Nb2AlScO8 (C222) (+1.2% biaxial strain in the (010) plane) was studied in PET-OMat-S (machine-learned potential), where its average volume per atom equals 12.9 Å³ per atom.